First-principles data

Q: What does r2SCAN give for Ca<sub>3</sub>O<sub>7</sub>Sn<sub>2</sub> (Cmc2<sub>1</sub>)?
A: The calculated density is 4.99 g/cc, the signed distance to the hull of all other phases (positive above) is 25 meV/atom and the cohesive energy per atom is 5.31 eV per atom.

Task: estimate the r2SCAN result for Mo<sub>16</sub>PdW<sub>15</sub> (F-43m).
Answer: calculated density 14.51 g/cc, signed distance to the hull of all other phases (positive above) 46 meV/atom, cohesive energy per atom 6.64 eV per atom and density of states at the Fermi level 0.56 per eV per atom